Computed values

YSc₂InN₄ [I-4m2] (under biaxial strain of +2% in the (001) plane) was studied in PET-OMAD-S+D3(BJ) (machine-learned potential), where its V/N equals 12.4 Å³/atom. Within PBEsol, YGaN₂ [R-3m] is found to have a V/N of 11.8 Å³/atom. Within PBE+D3, Zn₅C₂Te [P-62m] is found to have a V/N of 16.5 Å³/atom. WMoSe₆ [P4/mmm] was studied in PET-MAD-S 1.6 (machine-learned potential), where its V/N equals 29.3 Å³/atom. Within SevenNet-0 (machine-learned potential), Mo3CrN4 [C2/m] is found to have a V/N of 9.8 Å³/atom. Within PBE, Pd₃AgCu₂Sn₂ [Pm] (under biaxial strain of +0.8% in the (001) plane) is found to have a V/N of 16.5 Å³/atom. Within MACE-MPA-0 (machine-learned potential), Sn2SSe [R-3m] is found to have a V/N of 26.4 Å³/atom. TaNbO₅ [Pm] (+2% [100] uniaxial strain) was studied in PBEsol, where its V/N equals 13.9 Å³/atom.